Computed values

bare Cu(111) surface, bis(ethylcyclopentadienyl)ruthenium adsorbed on a full inhibitor layer of butylsilane (bound by SiH3(nBu) → SiC4H11* + ½ H2; 6.1 per nm²), 1.48 nm² surface unit cell, gas-phase pressure of 10 Pa | transition-state theory on r2SCAN+rVV10 (remark: not checked against measurements; with estimated vibrations) | log10(θ) at adsorption-desorption equilibrium for the intact molecule, 250 °C, reactions ignored -10.8
bare TiN(100), tris(cyclopentadienyl)lanthanum adsorbed on a full inhibitor layer of butanethiol (bound by BuSH → C4H9S* + ½ H2; 5.6 per nm²), 1.78 nm² cell | optB88-vdW//r2SCAN+rVV10 (remark: not checked against measurements; the reference layer relaxed to a lower form) | molecular ΔE_ads (negative for binding) -0.90 eV
bare W(110) surface, reaction PC8H19O3* → C8H18 + PHO3* at a full inhibitor layer of octylphosphonic acid (bound by OctPO3H2 → PC8H18O3* + ½ H2; 5.4 per nm²), slab cell with a surface area of 1.48 nm² | rev-vdW-DF2//r2SCAN+rVV10 (remark: r2SCAN+rVV10 missed its lab check on layers' densities and losses; other bonds change too; the products may lie far above their lowest places) | ΔE_rxn (adsorbed products) -0.50 eV
OH-terminated wurtzite ZnO(0001) with a bridging hydroxyl density of 5.6 nm⁻², reaction O-H* + MoF6 → O-MoF5* + HF (with that O pulled off the surface in the product's settled form), 1.08 nm² surface unit cell, gas-phase pressure of 10 Pa | transition-state theory on HSE06-D3(BJ)//r2SCAN+rVV10 (remark: r2SCAN+rVV10 missed its lab check on sticking probabilities; the polar slab has an unscreened field; the saddle may be that of another motion) | common logarithm of the rate coefficient for the reverse process (per second) at 250 °C 9.8 | log10 of the reaction probability per surface collision at 250 °C 0.0